Within r2SCAN, a Zn atom (bonded to 3 O; to 4 O without the defect; 1.70 Å from the defect) at an O vacancy holding one H (charge -1; as H on metal; the missing O was bonded to 3 In and 1 Zn; nearest metals Zn at 1.5 Å, Zn at 1.7 Å, Zn at 1.8 Å, Zn at 2.4 Å and Zn at 3.2 Å) in InGaZnO4 in the amorphous phase (remark: not checked against measurements; a learned potential made the glass; metals trap two of the electrons, and in HSE06 such forms are almost never as stable as charge +1; includes a lasting rearrangement of the glass; without the cell's charged background, about 0.2 eV higher per unit of positive charge; with the core hole its sign may differ) is found to have an initial-state Zn 1s core-level binding energy shift relative to the Zn average in the defect-free film of 0.63 eV and an initial-state Zn 1s core-level shift (CLS) from the same atom's binding energy in the pristine structure of 0.70 eV.